First-principles data

At the SG4 level, BaTa2O6 in No. 12 shows a CBM effective mass of 1.07 mₑ.

At the DFT (PBEsol) level, ZrPd3 in No. 139 shows a DOS within ~0.4 eV of EF of 0.477 states/eV per atom.

According to DFT (PBEsol), the Cd_Mg defect in Mg2Rh in No. 140 (site fraction 1/16) has an energy of substitution of 0.26 eV.

According to DFT (PBEsol), the O_N defect (next to 3 Nb and 3 Ta) in TaNb2CN2 in No. 187 (site fraction 1/16) has a DOS within ~0.4 eV of EF of 0.312 states/eV per atom.

At the MACE-MPA-0 (machine-learned potential) level, LiSr4TaNb2O12 in No. 139 (remark: doubtful: the cell and its end members may not have kept one structure) shows a LiSr4Ta3O12–LiSr4Nb3O12 mixing energy (Im-3m endmembers as reference) of -0.380 meV per atom.

According to DFT-LDA, Cd substituting for Hg in Li2HgSnTe4 in I-42m (1 in 4) (remark: doubtful: it includes the strain energy of another functional's geometry) has an energy of substitution of -0.17 eV.

According to HSE06 hybrid DFT, Na substituting for Ca in CaMnF6 in Fm-3m (1 in 4) has a calculated widest DOS gap near the Fermi level EF of 4.504 eV, a calculated E_LUMO − E_HOMO of 0.000 eV, a total magnetization of the cell of 11 Bohr magnetons and a maximum local spin moment of 2.860 Bohr magnetons.

At the MACE-MPA-0+D3(BJ) (machine-learned potential) level, the (100) surface plane of Al2S3 in No. 12 (14.9 Å thin film) shows a specific surface energy of 0.40 J/m².

At the TM level, the (100) surface plane of Cu2GeSeTe2 in No. 44 (8.5 Å thin film) (remark: doubtful) shows a DOS within ~0.2 eV of EF of 0.375 states/eV per atom.

At the MACE-MPA-0 (machine-learned potential) level, the (311) surface plane of fluorite-type PtAl2 in No. 225 (7.1 Å thin film) shows a specific surface energy of 1.50 J/m².

According to r²SCANh, the Li_Y[0] defect in Li2LaYTe4 in No. 10 (32-atom host supercell) (remark: doubtful: a hybrid seldom loses a moment, so this one has probably kept a false state from its start) has a calculated widest DOS gap near the Fermi level EF of 1.757 eV, a calculated E_LUMO − E_HOMO of 0.000 eV, a total magnetization of the cell of 0.000 Bohr magnetons and a maximum local spin moment of 0.000 Bohr magnetons.

According to DFT (PBEsol), FePdSb4 in P21/c has a DOS within ~0.4 eV of EF of 0.662 states/eV per atom.

At the DFT (PBEsol) level, the H_i[0] defect in Ir2NiCu2Al3 in No. 35 (32-atom supercell, referenced to the pure elements) shows a formation energy of 0.32 eV.

At the r²SCAN+D3(BJ) level, the (110) surface plane of Sr2Zr3O8 in No. 12 (5.6 Å thin film) shows a calculated min. direct gap of 4.203 eV.

According to r²SCAN+rVV10, ordered Sn1.5Ge2.5C in No. 44 (remark: doubtful: it includes the strain energy of another functional's geometry) has a ΔEf of 0.55 eV per atom.

At the r²SCAN+D3(BJ) level, the P_Si defect in Sc2SiTe in No. 166 (site fraction 1/7) shows a DOS within ~0.4 eV of EF of 0.201 states/eV per atom.